Computed values

crystal; case; functional; remark; direct multiphonon hole capture cross-section at 300 K, charge state +1 [cm²]; direct multiphonon hole capture cross-section at 150 K, charge state +1 [cm²]; direct multiphonon hole capture cross-section at 450 K, charge state +1 [cm²]; direct multiphonon hole capture coefficient at 300 K for the defect in charge state +1 [cm³/s]; local Arrhenius activation energy of the cross-section for capturing a hole at charge +1, near 300 K [eV]
monoclinic Ga₂O₃; V_{O}-Ti_{Ga}, with the Ga site 6-coordinated by O (⟨d⟩ = 2.00 Å) and the O site 3-coordinated by Ga (⟨d⟩ = 1.87 Å), net spin moment 1 μ_B at q = +2, 0 μ_B at q = +1, q = +2 metastable; HSE06 + one-dimensional multiphonon theory; "one charge is never the lowest (negative U); the pair isn't bound at some charges; the host also self-traps holes; the repulsion is overstated; such values missed their lab check badly, and real capture can be far faster"; 1.8e-20; 5e-22; 1e-19; 1.1e-13; 0.12